First-principles data

DFT-r2SCAN run on In3Al2N4As [R3m], (11-20) slab, d_slab = 3.5 Å finished: surface energy = 0.8 J/m2